First-principles data

Q: What does r2SCAN give for an O atom (bonded to 2 In and 1 Ga at 1.84 to 2.11 Å) in low-density amorphous structure of InGaZnO4 at 5.24 grams per cubic centimetre (defect-free quenched configuration #5) (remark: such values missed their lab check; a learned potential made the glass)?
A: The ¹⁷O QCC (C_Q) is 4.87 MHz and the EFG asymmetry parameter η is 0.29.